When the (11-20) surface of Ca2Au6Si3 in P-62m is calculated with r2SCAN, the surface energy is 0.92 J/m2.

When the (01-1) surface of Te2Se3Br in P-1 is calculated with r2SCAN+rVV10, the surface energy is 0.13 J/m2.

We ran r2SCAN on the Ir2PbO6 (0001) surface in P-31m and found that its surface energy is 0.40 J/m2.

We ran r2SCAN on the AuRh3La4 (001) surface in Pmm2 and found that its surface energy is 0.76 J/m2.

When the (201) surface of As2Se3 in Pnma is calculated with r2SCAN+rVV10, the surface energy is 0.23 J/m2.

We ran r2SCAN on the (11-21) surface of Sr3Ga3TaSi2O14 in P321 and found that its surface energy is 1.18 J/m2.

When the ordered ZnSe0.8S0.2 (310) surface in I-4 is calculated with r2SCAN+rVV10, the surface energy is 0.75 J/m2.

When the MgCu2SiSe4 (001) surface in I-42m is calculated with r2SCAN (remark: may be polar), the surface energy is 1.12 J/m2.

When the Zn2SiS4 (100) surface in I-42m is calculated with r2SCAN, the surface energy is 0.45 J/m2.

We ran r2SCAN on the HfZnO3 (11-26) surface in R-3c and found that its surface energy is 1.38 J/m2.

When the Pt3Mo (100) surface in Pmmn is calculated with r2SCAN, the surface energy is 1.96 J/m2.

We ran r2SCAN on the PtMn3 (30-31) surface in P63/mmc and found that its surface energy is 1.68 J/m2.

We ran r2SCAN on the MoLaO4 (001) surface in I41/a and found that its surface energy is 0.73 J/m2.

We ran PBEsol on the Be2Hf (10-12) surface in P6/mmm and found that its surface energy is 2.50 J/m2.

When the (20-1) surface of Nb12O29 in C2/m is calculated with r2SCAN, the surface energy is 0.79 J/m2.

We ran r2SCAN on the Y3Gd5O12 (001) surface in I212121 and found that its surface energy is 2.14 J/m2.

When the GaNi2 (10-10) surface in P63/mmc (spin-restricted) is calculated with r2SCAN, the surface energy is 1.98 J/m2.

When the (30-2) facet of kermesite (antimony oxysulfide) is calculated with r2SCAN+rVV10, the surface energy is 0.30 J/m2.

We ran r2SCAN+rVV10 on the ordered ZnTe0.25S0.75 (110) surface in P-43m and found that its surface energy is 0.53 J/m2.

When the (100) surface of PtCu3 in Pm-3m is calculated with r2SCAN, the surface energy is 1.91 J/m2.

When the GaZnAgS3 (010) surface in Cm is calculated with r2SCAN+rVV10, the surface energy is 0.55 J/m2.

When the CsSb2S4 (110) surface in P-1 is calculated with r2SCAN+rVV10, the surface energy is 0.31 J/m2.

We ran r2SCAN on the anti-ThCr2Si2-type BiEr2O2 (102) surface and found that its surface energy is 0.92 J/m2.

When the ZrSBr (001) surface in Pmmn is calculated with r2SCAN+rVV10, the surface energy is 0.14 J/m2.